First-principles data

According to HSE06@PBE, a 2D slab of γ-ZnCl2 (1 layer) has an electron affinity (EA) of 3.0 eV.
At the PBE+D3(BJ) level, a 2D slab of monoclinic WMo2S3Se3 (Cm, #8) (1 layer) (remark: doubtful) shows an electron affinity (EA) of 3.7 eV.
At the HSE06 level, the (001) surface of TiGe2O6 (C2/c) (10.5 Å film) shows an electron affinity (EA) of 4.1 eV.
According to PBE+D3(BJ), a 2D slab of monoclinic WMoS4 (Pm, #6) (3 layers) (remark: doubtful) has an electron affinity (EA) of 4.3 eV.
As measured, InAs (cubic, F-43m) has an electron affinity of 4.9 eV. At the PBE level, the (10-10) surface of wurtzite InAs (P63mc) (3.8 Å film) shows an electron affinity (EA) of 3.7 eV.
According to HSE06@PBE, the (010) surface plane of orthorhombic Pb2SnSe2Te (Imm2, #44) (9.3 Å film) has an electron affinity (EA) of 3.6 eV.
According to LAK, the (001) surface plane of wolframite-type NiWO4 (5.0 Å film) has an electron affinity (EA) of 5.4 eV.
At the vdW-DF-cx level, a sheet of PbBrI (R3m) (3 layers) (remark: doubtful) shows an electron affinity (EA) of 4.6 eV.
According to LDA, a 2D slab of bismuthinite (Bi2S3) (Pnma, #62) (1 layer) has an electron affinity (EA) of 4.9 eV.
According to PBEsol, a thin (001)-oriented layer of MgTe (about 12 Å thick, with Se for the outermost Te) has an electron affinity (EA) of 3.9 eV.
At the PBE level, a neutral S-on-Zr antisite in a sheet of ZrS2 (36-atom cell) (remark: doubtful) shows an electron affinity (EA) of 5.0 eV.
According to HSE06@PBE, the (11-20) surface plane of trigonal CdMgTe2 (P3m1, #156) (4.6 Å film) has an electron affinity (EA) of 2.9 eV.
At the PBEsol level, the (100) surface of Zn2Sn2GeO8 (C2/m) (5.2 Å film) shows an electron affinity (EA) of 4.9 eV.
At the LDA level, a 2D slab of monoclinic Sc2Sb2S3Te3 (Cm, #8) (1 layer) shows an electron affinity (EA) of 4.5 eV.
According to r2SCAN+D3(BJ), a 2D slab of monoclinic Pt4SSe7 (Pm, #6) (2 layers) (remark: doubtful) has an electron affinity (EA) of 4.8 eV.
According to PBE+D3(BJ), a 2D slab of trigonal HfSSe (P3m1, #156) (1 layer) has an electron affinity (EA) of 5.0 eV.
At the HSE06@PBE level, a thin (100)-oriented layer of ZrO2 (about 10 Å thick, with S for the outermost O) shows an electron affinity (EA) of 4.7 eV.
At the rev-vdW-DF2 level, the (0001) surface plane of α-quartz GeO2 (7.7 Å film) shows an electron affinity (EA) of 5.8 eV.
According to rev-vdW-DF2, the (11-20) surface plane of trigonal Si2CGe (P3m1, #156) (3.5 Å film) has an electron affinity (EA) of 4.6 eV.
At the LDA level, the (010) surface plane of monoclinic InGaAl2N4 (Cm, #8) (8.1 Å film) shows an electron affinity (EA) of 4.3 eV.
According to r²SCAN, a sheet of GaAlTe2 (remark: doubtful) has an electron affinity (EA) of 3.2 eV.
As measured, Al2O3 (phase not stated) has an electron affinity of 1.92 eV. At the r²SCAN level, the (100) surface plane of theta-Al2O3 (17.4 Å film) shows an electron affinity (EA) of 1.9 eV.
In the lab, CuGaSe2 (I-42d) shows an electron affinity of 4 eV. According to r2SCAN+D3(BJ), the (110) surface plane of chalcopyrite CuGaSe2 (4.0 Å film) has an electron affinity (EA) of 3.6 eV.
At the PBEsol level, a (110) film of ZnO (about 9 Å thick, with Mg for the outermost Zn) shows an electron affinity (EA) of 3.5 eV.
When LiI (Fm-3m) is measured, the electron affinity is 1.4 eV. According to PBEsol, the (110) surface plane of rock salt LiI (10.5 Å film) has an electron affinity (EA) of 2.1 eV.
As measured, SiC (phase not stated) has an electron affinity of 4 eV. According to vdW-DF, the (11-20) surface plane of hexagonal SiC (P-6m2, #187) (9.3 Å film) has an electron affinity (EA) of 4.3 eV.
At the HSE06@PBE level, the (010) surface plane of orthorhombic SnSiO4 (Cmmm, #65) (16.1 Å film) shows an electron affinity (EA) of 5.1 eV.
Experimentally, In2O3 (Ia-3) has an electron affinity of 4.45 eV. According to PBEsol, the (0001) surface of corundum-type In2O3 (R-3c) (7.3 Å film) has an electron affinity (EA) of 5.1 eV.
According to HSE06@PBE, the (11-20) surface plane of CuPt-ordered GaAlAs2 (12.1 Å film) has an electron affinity (EA) of 3.9 eV.
As measured, AlSb (cubic, F-43m) has an electron affinity of 3.6 eV. At the AM05 level, the (10-10) surface plane of wurtzite AlSb (P6_3mc, #186) (11.3 Å film) shows an electron affinity (EA) of 3.6 eV.
At the PBE level, the (11-20) surface of SnGeSe2 (R3m) (6.2 Å film) shows an electron affinity (EA) of 4.1 eV.
According to PBEsol, the (11-20) surface plane of trigonal Sn2GeSTe2 (P3m1, #156) (6.3 Å film) has an electron affinity (EA) of 4.2 eV.